Calculated properties

| compound | space group | system | method | result |
|---|---|---|---|---|
| Mn6IrFeN2 | Fm-3m, #225 | under biaxial strain of -2.4% in the (001) plane | PET-OMat-S (machine-learned potential) | E_strain 13.78 meV/atom; mean biaxial stress (tension positive) -9.539 GPa |
| Mg2ZnO3 | P-3m1, #164 | -2% uniaxial deformation along [0001] | SevenNet-0 (machine-learned potential) | E_strain 2.872 meV/atom; stress along the uniaxial loading direction (positive for tension) -4.637 GPa |
| Pb5S4Se | C2/m | +3% biaxial strain in the (001) plane | PBE | E_strain 14.18 meV/atom; mean biaxial stress (tension positive) 2.713 GPa |
| Mg2TiGeO6 | R3, #146 | under biaxial strain of -2.4% in the (10-10) plane | MACE-MPA-0 (machine-learned potential) | E_strain 11.24 meV/atom; mean biaxial stress (tension positive) -7.470 GPa |
| Si (elemental silicon) | I-43m, #217 | +2.4% uniaxial deformation along [001] | LDA | E_strain 4.916 meV/atom; stress along the uniaxial loading direction (positive for tension) 3.079 GPa |
| ScInN2 | P4/mmm, #123 | +1% uniaxial deformation along [001] | PBEsol | E_strain 0.789 meV/atom; stress along the uniaxial loading direction (positive for tension) 2.268 GPa |
| MgPtTiO4 | Imma, #74 | uniaxial [001] strain of +2%, laterally clamped | MACE-MPA-0 (machine-learned potential) | E_strain 1.475 meV/atom; stress along the uniaxial loading direction (positive for tension) 1.994 GPa |
| W5Mo2 | I4/mmm, #139 | under biaxial strain of -1.2% in the (001) plane | PET-MAD-S 1.6 (machine-learned potential) | E_strain 5.830 meV/atom; mean biaxial stress (tension positive) -4.991 GPa |
| SnGe3Si2N8 | Pm | +1% biaxial strain in the (001) plane, other dimensions held | PBE | E_strain 2.139 meV/atom; mean biaxial stress (tension positive) 3.301 GPa |
| hexagonal cadmium(II) sulfide | - | biaxially strained by +2% in the (0001) plane, cell otherwise fixed | Stillinger-Weber (force field) | E_strain 9.186 meV/atom; mean biaxial stress (tension positive) 2.860 GPa |
| Sb2SeTe2 | - | nanosheet, -1.5% equibiaxial in-plane strain | PBE+D3 | E_strain 3.712 meV/atom; mean in-plane 2D stress (positive = tensile) -1.323 N/m |
| Ni8GeSi7 | Pm, #6 | under biaxial strain of +1% in the (100) plane | MACE-MPA-0 (machine-learned potential) | E_strain 1.776 meV/atom; mean biaxial stress (tension positive) 2.279 GPa |
| SiO2 (silicon dioxide) | C2/c, #15 | -3% uniaxial deformation along [010] | Tersoff (force field) | E_strain 2.960 meV/atom; stress along the uniaxial loading direction (positive for tension) -1.971 GPa |
| Mo2SSeTe2 | P3m1, #156 | biaxially strained by +2% in the (0001) plane, cell otherwise fixed | rev-vdW-DF2 | E_strain 10.47 meV/atom; mean biaxial stress (tension positive) 3.659 GPa |
| forsterite (Mg2SiO4) | Pnma | +0.8% uniaxial strain along [100] | SevenNet-0 (machine-learned potential) | E_strain 0.302 meV/atom; stress along the uniaxial loading direction (positive for tension) 1.133 GPa |
| I-gold monobromide | - | shear strain of +1.2% between the [001] and [100] directions | PET-MAD-S 1.6+D3(BJ) (machine-learned potential) | E_strain 0.032 meV/atom; shearing stress (τ) 0.018 GPa |